At the HSE06 level, F_i near the a-HfO$_2$/a-InGaZn$_4$O$_7$ interface (1.9 Å deep in the amorphous HfO$_2$ measured from interface #1, number of Hf bonds 3 for charge +1 e and 4 for charge -1 e) (remark: one site in one model; shallow levels aren't counted; includes a wider rearrangement of the stack; the defect moves or rebonds away from this site) shows a stable charge with the Fermi level at the VBM of amorphous InGaZn4O7 of 1 e and a stable charge with the Fermi level at the CBM of amorphous InGaZn4O7 of -1 e. According to TASK, interstitial In near the interface of amorphous Al2O3 on amorphous InGaZn4O7 (0.7 Å into the amorphous InGaZn4O7 from interface 2, bonded to 5 O at charge +3, bonded to 5 O at charge +1) (remark: one site in one model; shallow levels aren't counted; includes a wider rearrangement of the stack; the defect moves or rebonds away from this site) has a stable charge with the Fermi level at the VBM of amorphous InGaZn4O7 of 3 e and a stable charge with the Fermi level at the CBM of amorphous InGaZn4O7 of 1 e.